Hf<sub>3</sub>InO (#63), -3% biaxial strain parallel to (001) by GGA-PBEsol -> density of states within about 0.2 eV of the Fermi level 0.439 states/eV per atom, energy relative to the unstrained cell 30.29 meV/atom, mean in-plane stress, positive in tension -10.10 GPa
Fe<sub>4</sub>SnC<sub>2</sub>Se (#187), fixed V<sub>4</sub>SnC<sub>2</sub>Se cell by rMS-RPBEl -> density of states within about 0.2 eV of the Fermi level 0.721 states/eV per atom, spin polarisation near the Fermi level -36.97 %, largest spin moment on one atom 2.484 μB
Mo2S3 (P21/m), +2.25% biaxial strain in the (001) plane by GFN1-xTB (tight binding) (remark: doubtful: it relaxed to a cell whose proportions differ from the given one's by over 8%) -> density of states within about 0.2 eV of the Fermi level 0.280 states/eV per atom, energy relative to the unstrained cell 8.564 meV/atom, mean in-plane stress, positive in tension 3.122 GPa
MoPt<sub>2</sub>Se<sub>4</sub>Te<sub>2</sub> (#8) by rev-vdW-DF2 (remark: doubtful: the average over energy may be far from the value at the Fermi level itself, and can even change the other way) -> density of states within about 0.2 eV of the Fermi level 0.500 states/eV per atom
CaAuSb (P63mc), +1.6% biaxial strain in the (10-10) plane by HSE -> density of states within about 0.2 eV of the Fermi level 0.026 states/eV per atom
In<sub>5</sub>N<sub>2</sub>Sb<sub>3</sub> (#8) by GGA-PBEsol -> density of states within about 0.2 eV of the Fermi level 0.157 states/eV per atom
Sc2RuCu (Fm-3m) by HSE -> density of states within about 0.2 eV of the Fermi level 0.464 states/eV per atom, mean Fermi velocity 6.696 10⁵ m/s
Ca<sub>2</sub>NiCu<sub>3</sub>Ga<sub>4</sub> (#115) by HSE (remark: doubtful) -> density of states within about 0.2 eV of the Fermi level 0.349 states/eV per atom